Relaxed structures from a DFT study of a Si vacancy near the interface of SiO2 on 4H-SiC(1-100)

They can include metastable forms and reference structures, such as a clean host or a free molecule. Learned potentials proposed many of the starting structures, and made any amorphous part.

A periodic cell (C80H4O69Si111, charge -3, net moment 1 μB), relaxed in HSE06:
264
Lattice="12.3112 0 0 0 10.0772 0 -0.1149 0.7693 25.09" pbc="T T T"
Si 7.652 5.179 0.209
Si 4.548 5.281 0.178
C 7.793 7.084 0.219
C 4.626 7.195 0.185
H 3.066 10.032 0.182
Si 1.505 5.3 0.329
C 1.515 7.189 0.251
Si 10.778 5.152 0.378
C 10.772 7.043 0.393
Si 6.126 2.695 1.146
Si 3.055 2.791 1.121
C 9.181 4.548 1.141
C 6.099 4.582 1.054
Si 6.194 7.775 1.075
Si 0.016 2.654 1.174
Si 9.216 2.704 1.242
C 0.021 4.54 1.186
C 3.062 4.683 1.187
Si 0.001 7.767 1.206
Si 3.082 7.767 1.151
Si 9.245 7.765 1.222
C 3.075 9.636 1.206
C 12.268 9.646 1.208
C 6.198 9.659 1.172
C 9.224 9.661 1.196
Si 4.624 0.21 2.037
C 1.565 2.094 2.032
C 4.579 2.109 2.001
Si 1.535 0.202 2.059
Si 7.696 0.197 2.107
Si 10.757 0.195 2.114
C 7.662 2.092 2.069
C 10.776 2.088 2.075
Si 6.144 5.224 2.885
Si 9.217 5.22 2.932
C 3.092 7.145 2.919
C 6.187 7.123 2.857
Si 0.011 5.208 2.964
Si 3.081 5.258 2.957
C 0.019 7.109 2.95
C 9.247 7.116 2.957
Si 1.553 2.715 3.825
Si 4.606 2.718 3.804
Si 7.687 2.714 3.837
Si 10.779 2.712 3.843
C 1.553 4.604 3.841
C 4.621 4.609 3.803
C 7.678 4.601 3.798
C 10.766 4.599 3.814
Si 7.702 7.743 3.824
Si 10.791 7.74 3.849
Si 1.561 7.755 3.837
Si 4.641 7.76 3.792
C 1.542 9.645 3.826
C 4.633 9.65 3.806
C 7.704 9.632 3.849
C 10.776 9.63 3.856
Si 0.01 0.196 4.736
Si 3.09 0.193 4.717
Si 6.161 0.196 4.722
Si 9.242 0.19 4.746
C 0.011 2.092 4.7
C 3.085 2.09 4.699
C 6.146 2.09 4.684
C 9.236 2.087 4.705
Si 1.551 5.238 5.628
Si 4.63 5.238 5.592
Si 7.7 5.235 5.593
Si 10.782 5.235 5.604
C 1.575 7.132 5.595
C 4.641 7.133 5.56
C 7.709 7.127 5.579
C 10.799 7.125 5.596
Si 0.005 2.718 6.487
Si 3.087 2.717 6.484
Si 6.167 2.713 6.466
Si 9.251 2.713 6.493
C 0.004 4.606 6.486
C 3.098 4.609 6.494
C 6.16 4.601 6.455
C 9.245 4.601 6.461
Si 0.032 7.755 6.495
Si 3.114 7.751 6.504
Si 6.173 7.756 6.472
Si 9.259 7.75 6.487
C 0.016 9.644 6.489
C 3.097 9.642 6.484
C 6.172 9.643 6.478
C 9.254 9.638 6.494
C 1.541 2.092 7.344
C 4.634 2.09 7.328
C 7.703 2.083 7.332
C 10.792 2.091 7.367
Si 1.551 10.272 7.388
Si 4.639 10.268 7.382
Si 7.717 10.271 7.386
Si 10.79 10.272 7.412
Si 6.174 5.242 8.238
C 0.042 7.14 8.23
C 6.191 7.132 8.212
C 9.273 7.126 8.225
Si 3.104 5.242 8.299
Si 9.261 5.236 8.26
Si -0.01 5.255 8.288
C 3.136 7.134 8.283
Si 1.526 2.716 9.125
Si 4.649 2.72 9.096
Si 7.723 2.709 9.117
C 1.536 4.607 9.139
C 7.703 4.584 9.059
Si 7.75 7.768 9.113
C 1.554 9.643 9.149
C 4.654 9.631 9.144
C 7.727 9.647 9.136
Si 10.786 2.725 9.172
C 4.66 4.614 9.168
C 10.771 4.599 9.172
Si 4.709 7.745 9.191
Si 1.567 7.752 9.164
Si 10.799 7.75 9.185
C 10.796 9.651 9.162
C 3.099 2.059 9.895
C 6.164 2.08 9.962
C 9.242 2.103 9.986
Si 3.104 10.234 10.028
Si 6.199 10.267 10.032
C 0.031 2.11 10.072
Si 0.009 10.276 10.081
Si 9.257 10.254 10.123
Si 7.702 5.23 10.809
C 7.611 7.056 10.769
C 10.918 7.089 10.82
Si 1.518 5.275 10.918
C 1.618 7.155 10.935
Si 4.717 5.261 10.998
Si 10.768 5.321 10.984
C 4.802 7.153 10.997
Si 3.074 2.712 11.595
Si 6.127 2.701 11.724
C 3.081 4.605 11.727
Si 9.252 2.709 11.781
C 6.253 4.569 11.839
C 9.169 4.609 11.764
Si 3.199 7.712 11.787
Si -0.042 7.766 11.76
C 0.008 9.64 11.847
C 3.12 9.585 11.816
C 6.224 9.713 11.813
Si 0.029 2.782 11.891
C 0.004 4.66 11.904
Si 6.476 7.868 11.923
C 9.235 9.839 11.859
C 1.649 2.049 12.619
C 4.558 2.104 12.57
C 7.647 2.192 12.662
C 10.798 2.158 12.652
Si 1.566 10.214 12.69
Si 4.651 10.288 12.655
Si 10.75 10.346 12.724
Si 7.766 10.403 12.708
O 8.732 5.077 13.102
O 3.345 6.928 13.251
O -0.023 7.106 13.268
Si 2.999 5.343 13.435
Si 7.208 4.547 13.492
O 7.069 7.573 13.467
Si 0.089 5.522 13.586
H 10.758 2.517 13.687
O 2.15 2.54 13.9
O 7.37 2.95 13.877
Si 3.785 2.787 14.078
H 4.668 9.847 14.066
O 1.575 5.252 14.175
O 1.671 9.683 14.224
O 4.01 4.407 14.315
O 7.708 9.922 14.274
O 10.919 10.157 14.323
Si 8.056 8.351 14.589
O 9.648 8.14 14.72
O 11.393 5.095 14.79
O 6.601 5.178 14.829
O 4.181 2.083 15.454
Si 1.466 8.948 15.651
Si 10.79 9.229 15.68
O 2.523 7.687 15.804
O -0.05 8.423 15.836
O 7.489 8.041 16.114
Si 11.224 4.672 16.336
Si 5.989 5.215 16.312
O 4.917 6.44 16.346
O 10.912 3.09 16.421
O 11.419 0.536 16.649
Si 3.821 7.539 16.762
O 2.02 10.021 16.782
Si 4.087 2.868 16.859
O 5.358 3.845 16.933
O 2.826 3.868 17.014
O 9.981 5.435 17.044
O 9.825 8.926 17.017
O 4.423 9.061 16.966
O 0.306 4.921 17.179
Si 11.599 1.92 17.326
O 7.263 5.347 17.264
Si 8.37 8.433 17.427
O 0.833 2.392 17.619
Si 3.392 10.159 17.632
Si 1.411 3.887 17.777
O 3.976 1.588 17.861
Si 8.667 5.559 17.981
O 3.272 7.109 18.241
O 7.55 9.643 18.21
O 8.56 7.127 18.444
O 11.002 2.092 18.852
O 8.746 4.368 19.117
O 3.143 9.621 19.153
O 1.767 4.286 19.321
Si 3.334 8.062 19.538
O 9.496 9.862 19.742
Si 7.921 10.254 19.663
O 7.781 1.833 19.905
O 4.805 7.861 20.183
Si 8.511 3.288 20.316
Si 11.257 2.182 20.431
O 11.69 8.206 20.371
O 2.093 7.659 20.476
O 6.979 9.384 20.714
Si 1.187 4.349 20.82
Si 10.661 9.423 20.758
O 11.528 0.69 21.026
O 9.898 2.841 21.02
O 0.157 3.115 20.967
O 0.411 5.771 21.019
Si 0.62 7.381 21.057
Si 6.08 8.085 21.138
O 6.913 6.693 21.268
O 7.79 4.215 21.476
O 2.404 4.165 21.93
O 9.732 9.003 22.005
Si 7.802 5.682 22.18
O 9.242 6.458 22.36
O 0.647 7.901 22.58
O 5.453 8.253 22.609
Si 9.402 7.908 23.097
O 2.945 9.002 23.157
Si 2.737 4.525 23.478
O 7.332 5.498 23.733
Si 1.414 8.796 23.662
Si 4.475 8.929 23.664
O 0.773 10.305 23.696
O 5.011 10.482 23.744
O 4.091 5.432 23.752
O 7.678 0.91 23.883
O 10.517 0.881 23.919
O 1.465 5.438 23.915
O 8.029 8.253 23.937
H 10.713 5.518 24.053
O 10.676 8.113 24.079
Si 12.005 1.045 24.587
Si 6.202 1.117 24.574
Si 9.097 1.216 24.63
O 2.87 3.282 24.556
O -0.064 2.661 24.781
O 5.982 2.724 24.755
O 9.107 2.837 24.828

A periodic cell (C80H4O69Si111, charge -4), relaxed in HSE06:
264
Lattice="12.3112 0 0 0 10.0772 0 -0.1149 0.7693 25.09" pbc="T T T"
Si 7.652 5.181 0.212
Si 4.548 5.282 0.18
C 7.793 7.085 0.217
C 1.514 7.191 0.248
C 4.626 7.197 0.183
H 3.065 10.036 0.181
Si 1.504 5.301 0.331
Si 10.777 5.154 0.381
C 10.771 7.044 0.392
Si 6.126 2.696 1.148
Si 3.055 2.792 1.123
C 9.18 4.549 1.141
C 6.099 4.583 1.052
Si 6.194 7.776 1.078
Si 0.016 2.655 1.177
Si 9.216 2.705 1.245
C 0.021 4.542 1.185
C 3.062 4.684 1.185
Si 0 7.768 1.208
Si 3.081 7.769 1.151
Si 9.245 7.766 1.224
C 3.075 9.638 1.203
C 12.268 9.647 1.208
C 6.198 9.661 1.171
C 9.224 9.662 1.197
Si 4.623 0.211 2.04
C 1.564 2.095 2.031
C 4.579 2.11 1.999
Si 1.536 0.203 2.062
Si 7.696 0.198 2.112
Si 10.757 0.196 2.119
C 7.662 2.093 2.068
C 10.776 2.089 2.075
Si 6.144 5.225 2.889
Si 9.216 5.221 2.937
C 0.018 7.11 2.948
C 3.09 7.146 2.913
C 6.187 7.124 2.854
Si 0.011 5.21 2.968
Si 3.081 5.259 2.959
C 9.246 7.117 2.955
Si 1.554 2.717 3.829
Si 4.607 2.72 3.808
Si 7.687 2.715 3.841
Si 10.779 2.713 3.848
C 1.553 4.605 3.84
C 4.62 4.609 3.801
C 7.678 4.602 3.797
C 10.767 4.6 3.813
Si 7.702 7.743 3.829
Si 1.561 7.756 3.839
Si 4.638 7.761 3.792
C 1.543 9.646 3.825
C 7.704 9.632 3.849
C 4.633 9.651 3.804
Si 10.79 7.741 3.853
C 10.776 9.631 3.856
Si 0.01 0.196 4.74
Si 3.091 0.193 4.722
Si 6.161 0.197 4.728
C 0.012 2.093 4.699
C 3.085 2.091 4.698
C 6.146 2.091 4.682
C 9.236 2.087 4.704
Si 9.241 0.19 4.753
C 4.636 7.134 5.549
Si 1.551 5.24 5.633
Si 4.632 5.24 5.597
Si 7.699 5.236 5.6
Si 10.781 5.236 5.611
C 1.575 7.132 5.591
C 7.708 7.127 5.576
C 10.799 7.125 5.594
Si 0.004 2.719 6.493
Si 3.089 2.719 6.489
Si 6.17 2.715 6.473
Si 9.249 2.713 6.499
C 0.004 4.607 6.486
C 3.099 4.61 6.493
C 6.16 4.601 6.456
C 9.246 4.6 6.46
Si 9.256 7.747 6.499
Si 0.032 7.754 6.497
Si 3.115 7.75 6.507
Si 6.168 7.756 6.472
C 0.017 9.644 6.488
C 3.098 9.643 6.483
C 6.171 9.644 6.475
C 9.254 9.637 6.494
C 1.542 2.093 7.344
C 4.635 2.09 7.327
C 7.704 2.079 7.332
C 10.792 2.09 7.366
Si 1.552 10.272 7.392
Si 4.642 10.267 7.388
Si 7.718 10.264 7.397
Si 10.789 10.27 7.418
C 0.043 7.142 8.225
C 6.183 7.136 8.192
C 9.271 7.124 8.225
Si 3.108 5.246 8.306
Si 9.258 5.239 8.269
Si -0.012 5.26 8.297
Si 6.182 5.254 8.251
C 3.135 7.136 8.28
Si 1.528 2.718 9.129
Si 4.655 2.724 9.1
Si 7.726 2.715 9.122
C 1.537 4.609 9.14
C 7.708 4.58 9.059
C 1.556 9.643 9.149
C 4.656 9.629 9.144
C 7.729 9.637 9.138
Si 10.784 2.726 9.178
C 4.663 4.616 9.169
C 10.773 4.597 9.171
Si 4.715 7.738 9.198
Si 7.739 7.737 9.162
Si 10.794 7.745 9.196
Si 1.567 7.75 9.167
C 10.799 9.65 9.162
C 3.101 2.059 9.894
C 6.167 2.078 9.96
C 9.244 2.097 9.985
Si 3.109 10.232 10.031
Si 6.209 10.262 10.035
C 0.033 2.111 10.072
Si 9.256 10.244 10.127
Si 0.009 10.275 10.083
Si 7.701 5.284 10.808
C 7.618 7.048 10.764
C 10.958 7.083 10.815
Si 1.518 5.28 10.921
C 1.624 7.158 10.936
Si 4.729 5.274 11.004
Si 10.763 5.331 10.99
C 4.772 7.159 11.005
Si 3.079 2.712 11.594
Si 6.132 2.705 11.722
C 3.083 4.604 11.728
Si 9.255 2.712 11.782
C 6.253 4.564 11.843
C 9.166 4.601 11.755
Si 3.195 7.709 11.788
Si -0.028 7.763 11.753
C 0.016 9.642 11.848
C 3.122 9.586 11.819
C 6.234 9.702 11.808
Si 0.032 2.786 11.893
C 0.007 4.66 11.907
Si 6.502 7.834 11.877
C 9.251 9.853 11.865
C 1.653 2.049 12.618
C 4.563 2.097 12.567
Si 4.665 10.277 12.647
C 7.649 2.188 12.664
C 10.807 2.162 12.657
Si 1.571 10.217 12.684
Si 7.771 10.397 12.701
Si 10.757 10.354 12.722
O 8.737 5.062 13.105
O 3.327 6.927 13.26
O -0.001 7.109 13.271
Si 2.998 5.339 13.433
Si 7.21 4.543 13.479
O 7.053 7.574 13.471
Si 0.097 5.523 13.581
H 10.766 2.53 13.688
O 2.155 2.535 13.902
O 7.367 2.946 13.881
Si 3.792 2.783 14.069
H 4.674 9.843 14.062
O 1.576 5.238 14.184
O 1.667 9.688 14.226
O 4.009 4.403 14.321
O 7.717 9.922 14.275
O 10.925 10.153 14.325
Si 8.045 8.345 14.57
O 9.643 8.137 14.732
O 11.397 5.107 14.793
O 6.61 5.169 14.831
O 4.18 2.081 15.453
Si 1.458 8.95 15.645
Si 10.777 9.217 15.668
O 2.515 7.689 15.809
O -0.056 8.423 15.844
O 7.485 8.04 16.111
Si 11.222 4.679 16.332
Si 5.988 5.213 16.302
O 4.915 6.439 16.346
O 10.91 3.098 16.424
O 11.41 0.538 16.656
Si 3.82 7.54 16.754
O 2.014 10.02 16.784
Si 4.083 2.87 16.851
O 5.352 3.847 16.936
O 2.822 3.869 17.017
O 9.978 5.439 17.047
O 9.826 8.924 17.024
O 4.42 9.062 16.966
O 0.3 4.925 17.188
Si 11.594 1.923 17.323
O 7.253 5.346 17.272
Si 8.367 8.432 17.416
O 0.827 2.394 17.625
Si 3.388 10.162 17.625
Si 1.406 3.889 17.776
O 3.97 1.591 17.859
Si 8.66 5.563 17.977
O 3.274 7.11 18.239
O 7.549 9.645 18.209
O 8.553 7.13 18.444
O 10.997 2.102 18.854
O 8.744 4.372 19.118
O 3.144 9.625 19.151
O 1.765 4.287 19.323
Si 3.336 8.066 19.53
O 9.496 9.87 19.744
Si 7.92 10.256 19.658
O 7.778 1.835 19.904
O 4.805 7.864 20.18
Si 8.509 3.292 20.313
Si 11.253 2.188 20.43
O 11.693 8.212 20.369
O 2.096 7.662 20.473
O 6.979 9.387 20.713
Si 1.185 4.353 20.82
Si 10.662 9.428 20.756
O 11.528 0.695 21.025
O 9.894 2.843 21.023
O 0.151 3.122 20.972
O 0.411 5.778 21.019
Si 0.623 7.387 21.054
Si 6.079 8.088 21.137
O 6.911 6.696 21.269
O 7.787 4.218 21.475
O 2.402 4.168 21.931
O 9.735 9.002 22.002
Si 7.801 5.684 22.18
O 9.242 6.46 22.355
O 0.65 7.908 22.576
O 5.449 8.257 22.606
Si 9.402 7.909 23.096
O 2.945 9.008 23.157
Si 2.736 4.529 23.48
O 4.091 5.435 23.75
O 7.334 5.5 23.732
Si 1.414 8.8 23.664
Si 4.475 8.931 23.666
O 0.771 10.309 23.695
O 5.014 10.484 23.742
O 7.679 0.911 23.883
O 10.516 0.883 23.919
O 1.463 5.443 23.913
O 8.029 8.251 23.933
H 10.712 5.522 24.055
O 10.677 8.113 24.077
Si 12.004 1.047 24.591
Si 6.203 1.118 24.578
Si 9.097 1.218 24.634
O 2.868 3.284 24.554
O -0.065 2.663 24.78
O 5.983 2.726 24.754
O 9.108 2.839 24.828

A periodic cell (C80H4O69Si111, charge -4), relaxed in HSE06:
264
Lattice="12.3112 0 0 0 10.0772 0 -0.1149 0.7693 25.09" pbc="T T T"
Si 7.636 5.176 0.209
Si 4.534 5.277 0.187
C 7.778 7.079 0.214
C 1.495 7.181 0.248
C 4.606 7.19 0.19
H 3.041 10.023 0.182
Si 1.485 5.291 0.327
Si 10.758 5.141 0.377
C 10.756 7.032 0.394
C 6.084 4.572 1.049
Si 6.108 2.685 1.145
Si 3.036 2.78 1.119
C 9.161 4.537 1.135
Si 6.177 7.767 1.075
Si -0.005 2.643 1.174
Si 9.195 2.692 1.241
C 0.001 4.528 1.177
C 3.042 4.672 1.181
Si 3.06 7.757 1.154
Si 9.227 7.754 1.221
Si 12.291 7.755 1.206
C 3.053 9.625 1.204
C 9.204 9.65 1.195
C 12.246 9.634 1.207
C 6.179 9.65 1.169
Si 4.602 0.198 2.038
C 1.544 2.081 2.026
C 4.56 2.096 1.993
Si 1.513 0.19 2.062
Si 7.676 0.184 2.11
Si 10.736 0.182 2.118
C 7.643 2.079 2.065
C 10.755 2.075 2.072
C 6.166 7.108 2.845
Si 6.123 5.209 2.884
Si 9.194 5.205 2.931
C -0.009 7.093 2.937
C 3.064 7.129 2.91
C 9.224 7.1 2.947
Si -0.013 5.193 2.96
Si 3.057 5.242 2.955
Si 1.529 2.698 3.825
Si 4.584 2.701 3.803
Si 7.664 2.696 3.837
Si 10.755 2.695 3.846
C 1.527 4.585 3.831
C 4.597 4.59 3.791
C 7.656 4.583 3.789
C 10.742 4.581 3.806
Si 1.528 7.738 3.826
Si 4.615 7.742 3.784
Si 7.679 7.725 3.819
Si 10.767 7.722 3.844
C 1.516 9.629 3.822
C 4.61 9.632 3.799
C 7.682 9.614 3.845
C 10.751 9.612 3.854
Si -0.016 0.175 4.742
Si 3.067 0.174 4.719
Si 6.138 0.175 4.724
C -0.014 2.072 4.698
C 3.061 2.07 4.689
C 6.124 2.068 4.676
C 9.212 2.067 4.703
Si 9.217 0.171 4.75
C 4.607 7.111 5.534
Si 1.522 5.217 5.622
Si 4.601 5.216 5.587
Si 7.673 5.214 5.59
Si 10.753 5.215 5.604
C 1.529 7.109 5.563
C 7.683 7.104 5.56
C 10.77 7.103 5.579
C 6.133 4.572 6.437
Si -0.022 2.695 6.493
Si 3.064 2.692 6.482
Si 6.139 2.689 6.466
Si 9.221 2.692 6.499
C -0.025 4.582 6.478
C 3.067 4.581 6.476
C 9.217 4.577 6.454
Si -0.003 7.727 6.49
Si 3.066 7.726 6.467
Si 6.141 7.725 6.457
Si 9.23 7.724 6.479
C -0.015 9.62 6.493
C 3.071 9.619 6.476
C 6.148 9.616 6.471
C 9.226 9.616 6.493
C 1.516 2.064 7.339
C 4.609 2.052 7.315
C 7.676 2.057 7.337
C 10.761 2.066 7.374
Si 1.528 10.243 7.391
Si 4.62 10.236 7.391
Si 7.687 10.241 7.394
Si 10.757 10.246 7.422
Si 6.136 5.214 8.23
C -0.004 7.113 8.22
C 3.069 7.111 8.198
C 6.146 7.096 8.169
C 9.239 7.102 8.197
Si 3.08 5.226 8.288
Si 9.223 5.22 8.261
Si 12.27 5.229 8.287
Si 1.508 2.689 9.125
Si 4.625 2.682 9.089
Si 7.679 2.69 9.13
C 1.507 4.579 9.128
C 4.63 4.554 9.129
C 7.669 4.563 9.056
Si 4.639 7.69 9.149
Si 7.687 7.7 9.116
C 1.529 9.607 9.147
C 4.646 9.597 9.148
C 7.703 9.607 9.14
Si 10.759 2.697 9.185
C 10.738 4.57 9.168
Si 1.536 7.708 9.152
Si 10.753 7.713 9.189
C 10.758 9.626 9.182
C 3.073 2.018 9.888
C 6.138 2.046 9.976
C 9.204 2.063 10.017
Si 3.095 10.19 10.025
C 0.008 2.078 10.07
Si -0.009 10.242 10.083
Si 6.196 10.218 10.084
Si 9.21 10.226 10.118
C 7.671 7.041 10.736
Si 7.66 5.279 10.799
C 4.539 7.035 10.775
C 10.885 7.083 10.827
Si 1.497 5.241 10.914
Si 4.658 5.272 10.942
C 1.55 7.122 10.93
Si 10.737 5.321 10.976
Si 3.058 2.663 11.592
Si 6.089 2.713 11.728
C 3.05 4.539 11.717
C 9.143 4.616 11.733
Si 3.186 7.644 11.715
Si -0.053 7.719 11.737
Si 9.228 2.755 11.776
C 6.207 4.575 11.819
C 3.122 9.536 11.799
Si 0.003 2.741 11.891
C -0.033 4.622 11.904
C -0.008 9.599 11.852
C 6.347 9.708 11.892
C 9.108 9.707 11.935
Si 7.694 8.244 11.978
C 1.628 2.006 12.622
C 4.55 2.033 12.568
C 10.74 2.084 12.614
Si 4.688 10.175 12.646
C 7.634 2.29 12.701
Si 1.58 10.176 12.673
Si 7.727 0.486 12.843
Si 10.761 10.273 12.764
O 8.714 5.112 13.062
O 3.316 6.887 13.21
O -0.039 7.082 13.265
Si 7.171 4.631 13.441
Si 2.995 5.307 13.4
O 7.666 7.662 13.529
Si 0.092 5.5 13.571
H 10.699 2.421 13.657
O 2.142 2.487 13.906
O 7.364 3.053 13.903
Si 3.779 2.751 14.06
H 4.661 9.771 14.071
O 1.572 5.214 14.166
O 1.711 9.681 14.219
O 4.004 4.373 14.299
O 7.884 10.055 14.406
O 11.035 10.21 14.365
Si 8.319 8.498 14.749
O 11.405 5.101 14.801
O 6.606 5.314 14.78
O 9.89 8.236 14.922
O 4.198 2.094 15.462
Si 1.589 8.999 15.665
O 2.652 7.749 15.811
Si 10.952 9.319 15.788
O 0.087 8.482 15.943
O 7.659 8.139 16.207
Si 6.078 5.278 16.288
Si 11.299 4.723 16.355
O 5.016 6.498 16.42
O 10.98 3.145 16.487
O 11.582 0.616 16.671
Si 4.18 2.921 16.84
Si 3.921 7.603 16.797
O 2.159 10.104 16.76
O 5.464 3.885 16.879
O 2.933 3.934 17.044
O 4.54 9.114 17.024
O 10.084 5.499 17.098
O 0.402 4.98 17.166
O 7.375 5.409 17.218
O 9.957 9.07 17.168
Si 11.703 1.992 17.371
Si 8.511 8.515 17.538
Si 3.506 10.236 17.643
O 0.928 2.467 17.665
Si 1.508 3.963 17.783
O 4.102 1.659 17.878
Si 8.746 5.613 17.996
O 3.317 7.183 18.261
O 7.604 9.682 18.292
O 8.66 7.169 18.508
O 11.079 2.106 18.885
O 8.783 4.407 19.122
O 3.198 9.707 19.162
O 1.837 4.361 19.332
Si 3.367 8.146 19.548
Si 7.944 10.317 19.735
O 9.525 9.965 19.816
O 7.789 1.892 19.944
O 4.83 7.937 20.206
Si 8.541 3.338 20.326
O 11.718 8.274 20.366
Si 11.299 2.227 20.464
O 2.114 7.749 20.475
Si 1.228 4.405 20.815
O 7.003 9.444 20.784
Si 10.697 9.48 20.799
O 9.931 2.89 21.025
O 0.195 3.175 20.97
O 0.446 5.827 20.993
Si 0.643 7.437 21.044
O 11.565 0.744 21.09
Si 6.099 8.132 21.172
O 6.929 6.736 21.269
O 7.8 4.254 21.473
O 2.434 4.2 21.926
O 9.761 9.011 22.019
Si 7.806 5.714 22.183
O 9.253 6.471 22.357
O 0.643 7.917 22.577
O 5.458 8.254 22.64
Si 9.412 7.914 23.103
O 2.935 9.001 23.16
Si 2.737 4.533 23.485
O 7.325 5.512 23.725
Si 1.404 8.799 23.672
Si 4.461 8.928 23.679
O 0.763 10.308 23.703
O 4.99 10.484 23.745
O 4.089 5.437 23.755
O 7.66 0.901 23.881
O 10.498 0.873 23.92
O 1.454 5.437 23.907
O 8.034 8.249 23.934
H 10.691 5.515 24.049
O 10.685 8.109 24.084
O 2.858 3.279 24.548
Si 11.986 1.038 24.593
Si 6.186 1.111 24.577
Si 9.078 1.206 24.634
O 5.969 2.719 24.749
O -0.086 2.653 24.776
O 9.088 2.827 24.824
